Computed values

[r2SCAN+rVV10] MFM capacitor at V = 0 (film: Pca21 Hf₀.₅Zr₀.₅O₂ (001), both electrodes: Mo (110)), 8 cation planes thick, ordered alloy, bcc Mo strained to fit the film, abrupt single-domain model, polarization counted from cubic fluorite, with 1/2 O added and 1/2 H added for each outermost cation at its top interface, polarized toward the top interface, at the interface that the polarization points away from (remark: not checked against measurements): density of atomic contacts across the interface between film-side Hf and electrode-side Mo = 12.6 per nm², closest Hf(film)···Mo(electrode) contact = 2.94 Å, average Hf(film)–Mo(electrode) bond length = 3.41 Å
[transition-state theory on optB88-vdW//r2SCAN+rVV10] methylated amorphous SiO2 (a model of SiOCH), with 2.8 Si-CH3 and 1.4 OH per nm², reaction O-H* + MoO2Br2 → O-MoOBr2(OH)*, 1.45 nm² cell, gas at 10 Pa (remark: r2SCAN+rVV10 missed its lab check on sticking probabilities; one patch of a glass that a learned potential made; the product can fall back, so it assumes a further step that takes 1 s; the slab may have a lower form; with estimated vibrations): log10 of the net rate per site in s⁻¹ at 150 °C, ignoring competing reactions = -7.2, log10 of the net rate per site in s⁻¹ at 250 °C, ignoring competing reactions = -8.6, log10 of the net rate per site in s⁻¹ at 350 °C, ignoring competing reactions = -9.5, log10 of the net rate per site in s⁻¹ at 450 °C, ignoring competing reactions = -10.2
[DD-PBE0 on HSE06 geometries] 4H-SiC, Nᵢ–Oᵢ complex, 4H polytype, charge +2, spin 1/2, about Cs symmetry, nucleus: N with 2 C at 1.39 to 1.43 Å and 1 Si at 1.68 Å, part of the defect and with the most spin: ¹⁴N isotropic hyperfine coupling constant = 14.5 MHz, nitrogen-14 anisotropic hyperfine parameter (A∥ − a)/2 = 19.1 MHz, ¹⁴N nuclear quadrupole coupling constant = 2.73 MHz, net spin within the atom's Voronoi cell = 0.322 electrons
[harmonic transition-state theory on r2SCAN+rVV10//rev-vdW-DF2] BH₃* dissociation to BH₂* + H* on (CH₃)₃CN/Mo(110) with 2.9 (CH₃)₃CN species/nm², 1.75 nm² surface supercell (remark: the same calculation in rev-vdW-DF2 missed its lab check on clean surfaces' barriers; the barrier may be too high, as the path starts above the reactants' lowest state): log10 of the forward rate coefficient in s⁻¹ at 200 °C = 9.5, log10 of the forward rate coefficient in s⁻¹ at 300 °C = 10.3, log10 of the forward rate coefficient in s⁻¹ at 400 °C = 10.8, log10(k_rev/s⁻¹) at 300 °C, per site at unit coverages = 6.0
[HSE06 on r2SCAN+rVV10 geometries] zirconium-doped wurtzite Al₀.₇₅Sc₀.₂₅N (6.25% of the cation sites) with 2.08% compensating cation vacancies, zero stress, one Al₃₂Sc₁₂Zr₃N₄₈ special quasirandom structure (SQS) (remark: this method missed its lab check): calculated E_g (counting any defect levels) = 3.59 eV
[DFT-PBEsol] polar o-Hf₀.₅Zr₀.₅O₂ co-doped with cation-site Gd (6.25%) and anion-site F (3.12%), fully relaxed (zero stress), one Hf₁₅Zr₁₅Gd₂O₆₂F₂ SQS realization, single ferroelectric domain, Voigt axes 1 ∥ long lattice vector and 3 ∥ P counted from fluorite (remark: not checked against measurements): e33 = -1.41 C m⁻², e31 = -1.48 C m⁻², e32 = -1.54 C m⁻², e15 = -0.24 C m⁻², e24 = 0.72 C m⁻²
[hybrid DFT (HSE06)] alpha-AlF3 (space group R-3c), interstitial Ti (remark: a lower state may be missing; the guest may have taken a host atom's site; the carriers may be the host's own; a charge may not be stable; this method missed its lab check): most positive stable charge = 4 e
[harmonic transition-state theory on RPBE//rev-vdW-DF2] CH₂C(C)C(C)CH₂* → 2 CH₂CC* on Ru(10-15): log10 of the forward rate coefficient in s⁻¹ at 200 °C = 5.1, log10 of the forward rate coefficient in s⁻¹ at 300 °C = 6.6, log10 of the forward rate coefficient in s⁻¹ at 400 °C = 7.6, log10(k_rev/s⁻¹) at 300 °C, per site at unit coverages = -0.2